Calculated properties

With GW (G0W0@r²SCAN), we obtain for ruthenium silicide (RuSi<sub>2</sub>) (space group Cmce) a calculated band gap of 0.91 eV.
Calculations on zirconium-site niobium in francium zirconium tungsten oxide (Fr<sub>2</sub>ZrW<sub>3</sub>O<sub>12</sub>) (space group C2) (optimal growth conditions for forming the defect) with r²SCAN with HSE06 band edges (remark: further charges may be stable) yield a formation energy with Fermi level at valence band top (charge +1) of -3.90 eV.
With DFT (r2SCAN), we obtain for intermetallic YAuZn<sub>11</sub> (space group C2/m) a field gradient Vzz (Au) of -6.51 ×10²¹ V/m², a field gradient's asymmetry (Au) of 0.77, a quadrupole coupling size (Au) of 86.1 MHz and a highest NQR line (Au) of 47.1 MHz.
With DFT (r2SCAN), we obtain for Ce<sub>2</sub>CdO<sub>2</sub>Se<sub>2</sub> (space group P4<sub>2</sub>/nmc) a magnetisation of 0.15 T.
Calculations on the hydrogen interstitial in marcasite FeTe<sub>2</sub> (space group Pnnm) with hybrid DFT (HSE06) yield a transition level above valence band (+1/-1) of 0.65 eV and a transition level below conduction band (+1/-1) of 0.44 eV.
With r²SCAN with spin–orbit coupling, we obtain for hole carriers in 33R-SiC (space group R3m) a highest power factor over relaxation time (300 K) of 11 ×10¹⁰ W/(m K² s) and a highest power factor over relaxation time (600 K) of 30 ×10¹⁰ W/(m K² s).
With HSE06 with spin–orbit coupling, we obtain for AgCu2AsS4 (space group I-42m) a undoped Seebeck coefficient (c, 600 K) of -130 μV/K.
Calculations on palladium chromium tin oxide (PdCrSnO<sub>6</sub>) (space group P4<sub>2</sub>nm) with r²SCAN with spin–orbit coupling yield a magnetic anisotropy constant of 0.18 MJ/m³ and a magnetic anisotropy energy of 0.11 meV per magnetic atom.
With r²SCAN+rVV10, we obtain for Rb5AuO2 (space group Cmcm) a field gradient Vzz (Au) of 0.99 ×10²¹ V/m², a field gradient's asymmetry (Au) of 0.12, a quadrupole coupling size (Au) of 13.0 MHz and a highest NQR line (Au) of 6.53 MHz.
Calculations on aluminum tin selenide (AlSnSe) (space group R-3m) with HSE06 with spin–orbit coupling yield a undoped Seebeck coefficient (300 K) of -11 μV/K and a undoped Seebeck coefficient (600 K) of -18 μV/K.
Calculations on MgGa<sub>2</sub>TeSe<sub>3</sub> (space group P1) with r²SCAN+rVV10 and r²SCAN yield a hole polaron mass of 0.84 m_e.
With HSE06 with spin–orbit coupling, we obtain for holes in KB3H8 (space group P21/m) a Seebeck coefficient at 900 K (doping 1e+18 per cm³) of 855 μV/K, a Seebeck coefficient at 900 K (doping 1e+19 per cm³) of 657 μV/K, a Seebeck coefficient at 900 K (doping 1e+20 per cm³) of 458 μV/K and a Seebeck coefficient at 900 K (doping 1e+21 per cm³) of 260 μV/K.
With r²SCAN with spin–orbit coupling, we obtain for zinc manganese nitride (ZnMnN) (space group R3m) an orbital moments (spins along [1 0.50 −0.66], Mn) of -0.004 μB and an orbital moments (spins along b, Mn) of 0.001 μB.
Calculations on La on Ba's site in Ba2(BO3)Br (space group P-3m1) (site 2d at 1/3 2/3 0.07, in the growth that favours it most) with r²SCAN with HSE06 band edges (remark: further charges may be stable) yield a formation energy with Fermi level at valence band top (charge +1) of -2.88 eV.
With DFT (r2SCAN), we obtain for Na<sub>2</sub>Ti<sub>2</sub>Sb<sub>2</sub>O (space group I4/mmm) a states at Fermi level with spin-orbit coupling of 0.05 per eV per atom.
With HSE06 with spin–orbit coupling, we obtain for electrons in the conduction band of lead zirconium titanium oxide (Pb<sub>2</sub>ZrTiO<sub>6</sub>) (space group P4mm) a Seebeck coefficient at 900 K (doping 1e+18 per cm³) of -518 μV/K, a Seebeck coefficient at 900 K (doping 1e+19 per cm³) of -323 μV/K, a Seebeck coefficient at 900 K (doping 1e+20 per cm³) of -156 μV/K and a Seebeck coefficient at 900 K (doping 1e+21 per cm³) of -106 μV/K.
Calculations on iridium-193 Mössbauer spectra of thallium iridium fluoride (Tl<sub>3</sub>IrF<sub>7</sub>) (space group Cm) with r²SCAN+rVV10 yield a quadrupole splitting (Ir) of -6.82 mm/s, a field gradient Vzz (Ir) of -44.2 ×10²¹ V/m² and a field gradient's asymmetry (Ir) of 0.03.
With r²SCAN+rVV10 with HSE06 band edges, we obtain for cubic SnF<sub>3</sub>(110) on top of orthorhombic PdP<sub>2</sub>O<sub>6</sub>(010) a valence offset (film less substrate) of -0.15 eV and a conduction offset (film less substrate) of -0.14 eV.
With DFT (r2SCAN), we obtain for RbCl<sub>2</sub>F<sub>8</sub> (space group C2/m) a distance to the next valence band of its spin of 0.13 eV.
With DFT (r2SCAN), we obtain for silver mercury fluoride (Ag<sub>6</sub>HgF<sub>12</sub>) (space group R-3) a field gradient's asymmetry (Ag) of 0.43, a field gradient Vzz (Hg) of 8.13 ×10²¹ V/m², a field gradient's asymmetry (Hg) of 0.00, a quadrupole coupling size (Hg) of 76.1 MHz and a highest NQR line (Hg) of 38.1 MHz.
Calculations on Ce4TiO4Se4 (space group C2/m) with DFT (r2SCAN) yield a mean Bader charge (Ce) of 2.03 e, a mean Bader charge (Ti) of 1.89 e, a mean Bader charge (O) of -1.31 e and a mean Bader charge (Se) of -1.20 e.
With DFT (r2SCAN), we obtain for intermetallic Ca<sub>2</sub>Au<sub>2</sub>Al<sub>3</sub> (space group C2/m) a field gradient Vzz (Au) of -10.9 ×10²¹ V/m² and a field gradient's asymmetry (Au) of 0.33.
Calculations on Ta on Zr's site in SrZrF6 (space group Cmme) (in the growth that favours it most) with r²SCAN with HSE06 band edges yield a formation energy with Fermi level at valence band top (charge +1) of -5.69 eV, a formation energy with Fermi level at valence band top (charge 0) of 1.09 eV and a formation energy with Fermi level at valence band top (charge -1) of 9.15 eV.
Calculations on Cs2K2IrO6 (space group C2/m) with DFT (r2SCAN) yield a sizes of spin moments (with spin-orbit coupling, Ir) of 0.22 μB.